Simulation summary

compound, symmetry, system, theory, lowest zone-center optical phonon frequency (negative if imaginary) [cm^-1]
Zr2W2C3, R3m, -, PET-OMat-S (machine-learned potential), 60.26
TiSiC2, P63mc, at a pressure of 12 GPa, CHGNet 0.3.0 (machine-learned potential), 35.00
GeSi3, P-4m2, "(100) biaxial strain, ε = +1.2%", Tersoff (force field), 208.9
ScInN2, P4/mmm, uniaxial strain ε = +1.5% along [001], MS2, 167.3